DFT results

Compound; Space group; Theory; Result
MnCo2Ga8; Cmmm; r2SCAN meta-GGA; "shear modulus 53.9 GPa; modulus of elasticity 135 GPa; Poisson's ratio (μ) 0.25; ρ_calc 6.81 g cm⁻³; B 88.0 GPa; universal elastic anisotropy index 0.54"
SbTe; Imm2; r²SCAN+rVV10; "Sb 5s orbital occupancy per atom 1.8; barycentre of the filled part of the Sb 5s band referenced to the Fermi energy -9.14 eV; Sb 5p orbital occupancy per atom 3.0; barycentre of the filled part of the Sb 5p band referenced to the Fermi energy -3.42 eV; Te 5s orbital occupancy per atom 1.9; barycentre of the filled part of the Te 5s band referenced to the Fermi energy -11.20 eV"
LaAu3Ge; Cm; r2SCAN meta-GGA; "V_zz at the La nucleus -2.36 ×10²¹ V/m²; lanthanum electric field gradient (EFG) asymmetry parameter 0.37; La quadrupolar coupling constant C_Q (absolute value) 11.8 MHz; highest La NQR frequency 2.48 MHz; V_zz at the Ge nucleus 2.15 ×10²¹ V/m²; germanium electric field gradient (EFG) asymmetry parameter 0.56"
InF4; C2/m; r²SCAN+rVV10; "m_e* along [10−1] 2.0 m0; electron effective mass along b 6.4 m0; m_e* at 3° from [101] 13 m0"
Nb3SeS3; P63/m; r2SCAN meta-GGA; "V_zz at the Nb nucleus -4.93 ×10²¹ V/m²; niobium electric field gradient (EFG) asymmetry parameter 0.54; Nb quadrupolar coupling constant C_Q (absolute value) 38.1 MHz; highest Nb NQR frequency 6.20 MHz; V_zz at the Se nucleus 1.62 ×10²¹ V/m²; selenium electric field gradient (EFG) asymmetry parameter 0.00"
GdIrBN; P4/nmm; r2SCAN meta-GGA; net magnetic moment μ 0.00 Bohr magnetons per atom
BaSr2MnSe4; Cmcm; r²SCAN+rVV10; "effective hole mass along the crystallographic c axis 0.64 m0; m_h* along a 4.3 m0; hole effective mass along [010] 17 m0"
NbRh5Ge; P4/mmm; r2SCAN meta-GGA; "Ge 4p orbital occupancy per atom 2.8; barycentre of the filled part of the Ge 4p band referenced to the Fermi energy -3.90 eV"